Computed values

compound; case; functional; remark; result
substitutional Ru at the Ni site of the Σ5 (310)[001] symmetric tilt grain boundary in CsCl-type NiAl; solute coverage of one atom per 0.78 nm²; DFT-PBEsol; not checked against measurements; impurity segregation energy at the most favourable site with respect to a substitutional lattice site in bulk NiAl (negative = exothermic) -0.36 eV
P substituting for Ni at the coincidence interface of NiAl(110) with bcc Ta(110); interface of 2:3 surface cells, lattices rotated 0° relative to each other, Ta strain components 0.1% and 0.1%, one Ni atom per 0.70 nm² replaced by the solute at 1.1 Å from the interface; DFT-r2SCAN; "not checked against measurements; an idealized interface, with no sites tried inside the Ta"; bulk-to-segregation-site energy difference for the solute, substitutional in bulk NiAl as reference (negative = exothermic segregation) -1.07 eV
Si incorporated on an interfacial Al lattice site in a commensurate NiAl(110)/Ru(0001) heterostructure; substituting on the most open Al site, one solute atom per 0.93 nm², matched at 8:15 surface cells, rotated by 30°, Ru strained by -0.2% and -2.2%; DFT-r2SCAN; "not checked against measurements; an idealized interface, with no sites tried inside the Ru"; bulk-to-segregation-site energy difference for the solute, substitutional in bulk NiAl as reference (negative = exothermic segregation) -0.23 eV
S substituting for Ni at the coincidence interface of NiAl(110) with O-terminated α-quartz SiO2(0001); substituting for Ni 0.2 Å from the interface plane, one solute atom per 1.74 nm², matched at 15:8 surface cells, rotated by 30°, SiO2 strained by 2.9% and 0.8%; DFT-r2SCAN; "not checked against measurements; an idealized interface, with no sites tried inside the SiO2; the partner has distorted; the solute relaxes over 1 Å off that site"; bulk-to-segregation-site energy difference for the solute, substitutional in bulk NiAl as reference (negative = exothermic segregation) -3.51 eV
S substituting for Ni at the coincidence interface of NiAl(110) with Ta-terminated WC-type TaN(0001); substituting for Ni 0.6 Å from the interface plane, one solute atom per 1.51 nm², matched at 13:20 surface cells, rotated by 16.1°, TaN strained by 1.5% and -0.6%; DFT-r2SCAN; "not checked against measurements; an idealized interface, with no sites tried inside the TaN"; bulk-to-segregation-site energy difference for the solute, substitutional in bulk NiAl as reference (negative = exothermic segregation) -1.90 eV
S substituting for Al at the coincidence interface of NiAl(110) with Si-terminated 3C-SiC(111); substituting on the most compressed Al site, one solute atom per 1.16 nm², matched at 10:14 surface cells, rotated by 10.9°, SiC strained by 1.4% and -0.6%; DFT-r2SCAN; "not checked against measurements; an idealized interface, with no sites tried inside the SiC"; bulk-to-segregation-site energy difference for the solute, substitutional in bulk NiAl as reference (negative = exothermic segregation) -0.15 eV
Cl substituting for Al at the metastable form of the coincidence interface of NiAl(110) with N-terminated wurtzite AlN(000-1); 0.93 nm² of interface per solute atom, surface cell ratio 8:11, relative rotation 12.4°, residual AlN strain 3.7% / -2.7%; DFT-PBEsol; "not checked against measurements; an idealized interface, with no sites tried inside the AlN; the clean interface may be only metastable; the solute relaxes over 1 Å off that site"; impurity segregation energy at the most favourable site with respect to a substitutional lattice site in bulk NiAl (negative = exothermic) -2.34 eV